First-principles data

ZrNbSb [I4/mmm] by PBEsol+DMFT -> calculated electronic band gap 0.0 eV
TiMnRhSn [F-43m] by PET-OMat-S (machine-learned potential) -> formation energy from the elements -0.5 eV/atom
VF3 [Pm-3m] by r²SCAN -> net magnetic moment μ 0.5 μB per atom
chalcopyrite AgGaTe2, applied [100]–[001] shear of +3.6% by DD-RSH-CAM -> calculated electronic band gap 1.3 eV [experimental value: unstrained AgGaTe2 (chalcopyrite, I-42d): band gap 1.35 eV]